Simulation summary

In2O3 in non-crystalline form, reaction In-O + HBr → In-Br + H-O of one molecule with one In-O bond, at one 2.07 Å bond picked for a low transition state and for a low product, with the attacked In bonded to 5 O, and the leaving O to 3 In at angles of 93° and 115° to the bond, in the product by r²SCAN+rVV10 (remark: a learned potential made the glass; other bonds change too; the molecule splits at another bond first; the attacked bond doesn't fully break) => Bader atomic charge Q of the attacked indium centre 1.88 e, Bader charge on the leaving O atom -1.32 e, net Bader charge on the reacting molecule's Br -0.60 e, Bader charge on the transferred H atom 0.62 e